First-principles data

Compound & Symmetry & expt. & Functional & Result \\
\hline
Ca3 In6 Pd5 & Pmmn, no. 59 & - & r2SCAN meta-GGA & electronic density of states at the Fermi level N(EF) 0.49 per eV per atom \\
Ti2Co3Ga & P-3m1 & - & r2SCAN meta-GGA & G-modulus 101 GPa; E 256 GPa; Poisson's ratio ν 0.26; ρ_calc 7.53 g/cm3; bulk modulus (K) 178 GPa; universal anisotropy factor AU 0.16 \\
Er2 O14 S2 Te2 Zn1 & P-1, no. 2 & - & r2SCAN meta-GGA & K0 54 GPa \\
Zr2TaIr3 & Immm & - & r2SCAN meta-GGA & interband contribution to ε2 at 0.5 eV 34; interband contribution to ε2 at 0.75 eV 27; interband contribution to ε2 at 1 eV 26; interband contribution to ε2 at 1.25 eV 21; interband contribution to ε2 at 1.5 eV 19; interband contribution to ε2 at 2 eV 22 \\
Br1 Cl2 Ir1 & C2/m, no. 12 & - & r²SCAN+rVV10 & mean Bader atomic volume of iridium 15.3 Å3; mean Bader atomic volume of bromine 29.1 Å3; mean Bader atomic volume of chlorine 24.6 Å3 \\
Ga1 Ge2 Mg6 & Immm, no. 71 & - & r2SCAN meta-GGA & width of the energy range where the principal components of Re ε differ in sign 0.00 eV; average interband ε₂ between 800 and 2500 nm 8.8 \\
TlLaZnSe3 & Cmcm & - & r²SCAN+rVV10 & electron effective mass along the a axis 0.24 m₀; electron mass parallel to the b-axis 0.54 m₀; electron effective mass along [001] 0.72 m₀ \\
C20H24N2O6 & P-1, no. 2 & - & r²SCAN+rVV10 & DOS effective mass md* of the conduction band 4.0 m₀; CB effective density of states at 300 K 2e+20 per cm³; energy separation to the next conduction band 1.13 eV; hole effective mass mp* 2.6 m₀; mdh* 5.0 m₀; Nv at 300 K 2.8e+20 per cm³ \\
Cu4 Pd1 Sb3 Sr2 & P-4m2, no. 115 & - & r2SCAN meta-GGA & dNN(Cu–Sb) 2.57 Å; dNN(Pd–Cu) 2.60 Å; dNN(Sr–Sb) 3.38 Å \\
Be1 Bi1 Nb1 & Cmcm, no. 63 & - & r²SCAN+rVV10 & average partial charge on niobium by Bader partitioning 0.52 e; average partial charge on beryllium by Bader partitioning 0.73 e; average partial charge on bismuth by Bader partitioning -0.53 e \\
CsPu(AsO4)2 & P-3 & - & r2SCAN meta-GGA & magnetic moment 0.2 μ_B/atom \\
CaRu2B6 & Immm & - & r2SCAN meta-GGA & colour parameter L* 77; CIE a* 0.00; CIE b* 10; C*ab 10 \\
Y3Ga4Al2 & C2/m & - & r2SCAN meta-GGA & electronic density of states at the Fermi level N(EF) 0.36 per eV per atom \\
Br1 F4 Fr1 & Immm, no. 71 & - & r2SCAN meta-GGA & DOS effective mass md* of the conduction band 3.8 m₀; CB effective density of states at 300 K 1.9e+20 per cm³; energy separation to the next conduction band 0.02 eV; hole effective mass mp* 4.7 m₀; mdh* 5.7 m₀; Nv at 300 K 3.4e+20 per cm³ \\
As1 Ca1 Ge1 Ni2 & I4mm, no. 107 & - & r2SCAN meta-GGA & principal component of the electric field gradient at the calcium site -0.64 ×10²¹ V/m²; EFG asymmetry parameter η at the Ca site 0.00; abs(CQ) for Ca 0.634 MHz; frequency of the uppermost Ca NQR line 0.136 MHz; principal component of the electric field gradient at the nickel site 0.98 ×10²¹ V/m²; EFG asymmetry parameter η at the Ni site 0.99 \\
BaSnO3 (barium stannate) & R-3m, no. 166 & BaSnO3 (Pm-3m): refractive index 2.07; BaSnO3 (cubic perovskite, Pm-3m): electronic permittivity 3.3 (single crystal) & r²SCAN shifted to the HSE06 gap & refractive index extrapolated to infinite wavelength 1.91; optical permittivity ε_opt 3.66; refractive index at 589 nm 1.95; Δn (long-wavelength limit) 0.024; double refraction for 589 nm light 0.025; Abbe no. 38 \\